DFT results

LuLa3O (lutetium lanthanum oxide) (Pm-3m)
functional: r2SCAN+D3(BJ)-ATM
V/N: 27 Å³ per atom

WBC (P2/m), 1 + 1 superlattice
functional: DFT-HSE06
V/N: 9 Å³ per atom

Ti3Nb3Si2 (titanium niobium silicide) (Pmm2), 1/1 superlattice
functional: DFT-PBEsol
V/N: 16 Å³ per atom

Zr3GaC (zirconium gallium carbide) (Cmcm)
functional: DFT-r2SCAN
V/N: 18 Å³ per atom

BaSr2TeSe2 (Cc)
functional: vdW-DF-cx
remark: doubtful: it includes the strain energy of another functional's geometry
ΔE_f: -2.1 eV atom⁻¹

CaHgGe (calcium mercury germanide) (P6_3/mmc)
functional: DFT-PBEsol
ΔE_f: -0.5 eV atom⁻¹

ordered CuAl0.5Ga0.5O2 (P-6m2), 2/2 superlattice
functional: DFT-PBEsol
ΔE_f: -1.7 eV atom⁻¹

Nb-Ni-Pt compound Nb2NiPt (P2/m), 2/2 superlattice
functional: PET-OMat-S (machine-learned potential)
V/N: 16 Å³ per atom

Ni2Pd2Si (nickel palladium silicide) (Cmmm), 1/1 superlattice
functional: DFT-PBEsol
density of states within about 0.4 eV of the Fermi energy: 0.771 states/eV per atom

ZrTa2N (zirconium tantalum nitride) (P4/nmm)
functional: PET-OMat-S (machine-learned potential)
V/N: 16 Å³ per atom

Fe2Co2Al3Si (iron cobalt aluminum silicide) (P4/mmm), 4/4 superlattice
functional: DFT (LDA)
magnetic moment per atom: 0.0 μB per atom

Sc4Os3Ru3Co2 (R-3m), 2 + 2 superlattice
functional: MACE-MPA-0 (machine-learned potential)
ΔE_f: -0.4 eV atom⁻¹

ordered Mg0.5Zn0.5Se (P-42_1m), 2/2 superlattice
functional: DFT-PBEsol
ΔE_f: -0.9 eV atom⁻¹

ordered ScHf0.5Zr0.5N2 (P4/mmm), 1/1 superlattice
functional: optB88-vdW
density of states within about 0.4 eV of the Fermi energy: 0.224 states/eV per atom

nickel(II) telluride (NiTe), 2D sheet, 2L, θ = 180°, Te aligned over a deeper Te atom
functional: HSE06+D3(BJ)
WF: 5.0 eV

Zr-Ta-Al-Ir compound Zr3Ta3AlIr (R32), 2/2 superlattice
functional: BEEF-vdW
V/N: 19 Å³ per atom